DFT results

CuAu-ordered GaAs₀.₅P₀.₅
functional: r²SCAN
specific heat at constant volume at 298 K: 0.366 kJ/(kg K)

AgAlSeS (I2₁2₁2₁, #24)
functional: r²SCAN
specific heat at constant volume at 298 K: 0.366 kJ/(kg K)

Ba₂CaAl₂P₄ (C2/m, #12)
functional: r2SCAN+rVV10
specific heat at constant volume at 298 K: 0.411 kJ/(kg K)

GaCrO3 (C2/c)
functional: r2SCAN+U
specific heat at constant volume at 298 K: 0.523 kJ/(kg K)

FrGeCl3 (R3m)
functional: r2SCAN+rVV10
specific heat at constant volume at 298 K: 0.299 kJ/(kg K)

ordered Ga₀.₅Al₀.₅P (R3m, #160)
functional: r²SCAN
specific heat at constant volume at 298 K: 0.530 kJ/(kg K)

CoSb₂S₂O₄F₁₂ (P1̄, #2)
functional: r2SCAN+U+rVV10
specific heat at constant volume at 298 K: 0.624 kJ/(kg K)

Rb₂Sn₂O₃ (R3̄m, #166)
functional: r²SCAN
specific heat at constant volume at 298 K: 0.341 kJ/(kg K)

Gd₂B₄O₉ (P1̄, #2)
functional: r²SCAN
specific heat at constant volume at 298 K: 0.427 kJ/(kg K)

ordered Mg₀.₅Cd₀.₅Te (Pmn2₁, #31)
functional: r2SCAN+rVV10
specific heat at constant volume at 298 K: 0.244 kJ/(kg K)

SrBiO(AsO4) (P-1)
functional: r²SCAN
specific heat at constant volume at 298 K: 0.345 kJ/(kg K)

Cs₃Er₂Br₉ (R3̄c, #167)
functional: r2SCAN+rVV10
specific heat at constant volume at 298 K: 0.236 kJ/(kg K)

Ni9O10 (P-1)
functional: r2SCAN+U
specific heat at constant volume at 298 K: 0.542 kJ/(kg K)

Li6Sr3Nb2O11 (Pmma)
functional: r²SCAN
specific heat at constant volume at 298 K: 0.635 kJ/(kg K)

Tl2SnAs2S6 (P-3)
functional: r2SCAN+rVV10
specific heat at constant volume at 298 K: 0.291 kJ/(kg K)

vacancy-ordered double perovskite Cs2TeCl6 (Fm-3m)
functional: r2SCAN+rVV10
specific heat at constant volume at 298 K: 0.356 kJ/(kg K)

Mg₂HgCdSe₄ (I4̄2m, #121)
functional: r2SCAN+rVV10
specific heat at constant volume at 298 K: 0.278 kJ/(kg K)

RbSm₃F₁₀ (Fm3̄m, #225)
functional: r²SCAN
specific heat at constant volume at 298 K: 0.425 kJ/(kg K)

Y₂Mo₄O₁₅ (P2₁/c, #14)
functional: r²SCAN
specific heat at constant volume at 298 K: 0.484 kJ/(kg K)

beta-K₂Hg₃Ge₂S₈
functional: r2SCAN+rVV10
specific heat at constant volume at 298 K: 0.317 kJ/(kg K)

YMgCrS₄ (Imma, #74)
functional: r²SCAN
specific heat at constant volume at 298 K: 0.533 kJ/(kg K)

RbHoSe₂ (R3̄m, #166)
functional: r2SCAN+rVV10
specific heat at constant volume at 298 K: 0.238 kJ/(kg K)

AgGa2AsSe2 (I-4m2)
functional: r2SCAN+rVV10
specific heat at constant volume at 298 K: 0.295 kJ/(kg K)

Na₂Li₂B₂O₅ (Cmcm, #63)
functional: r²SCAN
specific heat at constant volume at 298 K: 1.11 kJ/(kg K)